{"formula": "CoPt3", "sg": "Pmm2, #25", "xc": "r²SCAN", "electrons per atom (filled shells, Co 3d)": 7.6, "band centre from the Fermi level (filled shells, Co 3d) [eV]": -2.89, "electrons per atom (filled shells, Pt 5d)": 9.0, "band centre from the Fermi level (filled shells, Pt 5d) [eV]": -3.59}
{"formula": "RuTiZn4", "sg": "F-43m, #216", "xc": "r²SCAN", "formation energy [eV/atom]": -0.30}
{"formula": "Ce2PS", "sg": "I4_1/amd, #141", "xc": "r²SCAN", "interband ε2 (3 eV)": 5.1, "interband ε2 (5 eV)": 6.6}
{"formula": "Mg2NbN3", "sg": "Cmc21", "xc": "r²SCAN", "gap slope with pressure [meV/GPa]": -2.6, "computed gap slope with log volume [eV]": 0.30, "computed least direct gap slope with log volume [eV]": -0.65, "hydrostatic bulk modulus [GPa]": 118}
{"formula": "Ca2InZn2", "sg": "Immm, #71", "xc": "r²SCAN", "mean Bader basin volume (Ca) [Å³]": 15.9, "mean Bader basin volume (Zn) [Å³]": 26.6, "mean Bader basin volume (In) [Å³]": 35.9}
{"formula": "Bi2CoFeO6", "sg": "P4mm, #99", "xc": "r2SCAN+U", "mean Bader charge (Bi) [e]": 1.95, "mean Bader charge (Co) [e]": 1.65, "mean Bader charge (Fe) [e]": 1.84, "mean Bader charge (O) [e]": -1.23}
{"formula": "LaO2SbSe", "sg": "Cmcm, #63", "xc": "r²SCAN", "quadrupole coupling size (Sb) [MHz]": 309, "highest NQR line (Sb) [MHz]": 92.4, "field gradient Vzz (O) [×10²¹ V/m²]": 5.41, "field gradient's asymmetry (O)": 0.82, "quadrupole coupling size (O) [MHz]": 3.35, "highest NQR line (O) [MHz]": 0.912}
{"formula": "C8H6AgN3O2", "sg": "P2_1/c, #14", "xc": "r2SCAN+rVV10", "shear modulus [GPa]": 5.3, "Young's modulus [GPa]": 14.4, "Poisson ratio": 0.36, "density [g/cm³]": 2.35, "hydrostatic bulk modulus [GPa]": 15.4, "universal anisotropy index": 9.6}